Simulation summary

GaN [P63mc], wurtzite structure, in shear on (10-10) along [0001], other stresses relaxed / r2SCAN meta-GGA / ΔV/V0 at shear strain γ = 1.4%: 0.0 % / ΔV/V0 at shear strain γ = 3.5%: 0.0 % / ΔV/V0 at shear strain γ = 7%: -0.1 % / ΔV/V0 at shear strain γ = 10.5%: -0.2 % / ΔV/V0 at shear strain γ = 14%: -0.4 % / ΔV/V0 at shear strain γ = 17.5%: -0.6 %